Simulation summary

a short-circuited TaN(111)/Hf0.5Zr0.5O2(001)/TaN(111) capacitor with a polar Pca2_1 film and Ta-terminated electrodes (8 cation planes thick, ordered alloy, rock-salt TaN strained to fit the film, abrupt single-domain model, polarization counted from cubic fluorite, with 1/2 O removed and 1/2 N added for each outermost cation at its top interface, polarized toward the top interface, at the interface that the polarization points toward) was studied in r2SCAN+rVV10 (remark: not checked against measurements; an electrode reconstructed; the film reconstructed here), where its number of contacts from film Zr to electrode Ta, normalized by interface area equals 16.4 per nm², its shortest distance from a film zirconium atom to an electrode tantalum atom equals 2.88 Å, its average length of interfacial contacts between Zr atoms of the film and Ta atoms of the electrode equals 3.48 Å, its number of contacts from film Hf to electrode Ta, normalized by interface area equals 12.6 per nm², its shortest distance from a film hafnium atom to an electrode tantalum atom equals 2.92 Å and its average length of interfacial contacts between Hf atoms of the film and Ta atoms of the electrode equals 3.21 Å.